First-principles data

Q: What does rev-vdW-DF2 give for the band of the S-H stretch of SH bonded to Hf (one mode per cell) at the reacting site after the step O-HfI3* + H2S → O-HfI2(SH)* + HI (earlier: HfI4 binds at O-H and loses I as HI) on α-cristobalite SiO2(101) with 4.9 single silanols per nm² (1.6 nm² cell) (remark: such values missed their lab check in r2SCAN+rVV10; the product may have lower forms)?
A: The harmonic wavenumber is 2549 cm-1.